Calculated properties

Task: estimate the HSE06 hybrid DFT result for substitutional tantalum on the hafnium site (TaHf) in monoclinic hafnium dioxide (net magnetization 0 μB (q = +1), 1 μB (q = 0)) (remark: from an extrapolated curve; such barriers missed their lab check, and real ones can be far lower).
Answer: classical capture barrier from the configuration-coordinate curves (electron capture at charge +1) 0.03 eV

Q: What does HISS give for Ti on Si's site in diamond cubic Si in Fd-3m (net spin 0 μB at charge 0 and 1 μB at charge -1) (remark: from an extrapolated curve; such barriers missed their lab check, and real ones can be far lower)?
A: The classical capture barrier from the configuration-coordinate curves (electron capture at charge 0) is 1.09 eV.

Task: estimate the r2SCAN meta-GGA result for substitutional rhodium on the zinc site (RhZn) in zinc(II) oxide (net magnetization 1 μB (q = +2), 2 μB (q = +1)) (remark: such barriers missed their lab check, and real ones can be far lower).
Answer: classical capture barrier from the configuration-coordinate curves (hole capture at charge +1) 0.13 eV

Q: What does HISS give for a gallium–vacancy defect pair (GaZn–VO) in monoclinic IGZO in P2/m, no. 10 (no cation disorder, O site with first shell of 3 In + 1 Zn at mean distance 2.12 Å, net spin moment 0 μB in charge state +3 and 1 μB in charge state +2) (remark: one charge is never the lowest (negative U); the pair isn't bound at some charges; from an extrapolated curve; such barriers missed their lab check, and real ones can be far lower)?
A: The classical capture barrier from the configuration-coordinate curves (electron capture at charge +3) is 0.00 eV, the Marcus capture barrier (electron capture at charge +3) is 0.00 eV and the Marcus capture barrier (hole capture at charge +2) is 1.15 eV.

Task: estimate the HSE06 hybrid DFT result for Tc on Ga's site in β-Ga2O3 in C2/m (on the Ga site with 6 O neighbours at a mean 2.00 Å, net spin 3 μB at charge +1 and 2 μB at charge 0) (remark: such barriers missed their lab check, and real ones can be far lower).
Answer: classical capture barrier from the configuration-coordinate curves (electron capture at charge +1) 0.01 eV and Marcus capture barrier (electron capture at charge +1) 0.01 eV

Task: estimate the r2SCAN meta-GGA result for substitutional tantalum on the silicon site (TaSi) in zinc-blende SiGe (ordered compound, not a random alloy, M_tot(q = 0) = 1 μB, M_tot(q = -1) = 2 μB) (remark: such barriers missed their lab check, and real ones can be far lower).
Answer: classical capture barrier from the configuration-coordinate curves (electron capture at charge 0) 1.10 eV, Marcus capture barrier (electron capture at charge 0) 1.03 eV and Marcus capture barrier (hole capture at charge -1) 1.27 eV

Q: What does HISS give for substitutional ruthenium on the aluminum site (RuAl) in alpha-aluminium oxide (net magnetization 2 μB (q = +1), 1 μB (q = 0)) (remark: from an extrapolated curve; such barriers missed their lab check, and real ones can be far lower)?
A: The classical capture barrier from the configuration-coordinate curves (hole capture at charge 0) is 1.03 eV.

Q: What does DD-r²SCAN give for substitutional ruthenium on the zirconium site (RuZr) in monoclinic zirconium oxide (M_tot = 1 μ_B at q = -3, M_tot = 0 μ_B at q = -4, metastable state at q = -4) (remark: one charge is never the lowest (negative U); it has rearranged away from the named sites; such barriers missed their lab check, and real ones can be far lower)?
A: The classical capture barrier from the configuration-coordinate curves (electron capture at charge -3) is 0.08 eV and the Marcus capture barrier (electron capture at charge -3) is 0.06 eV.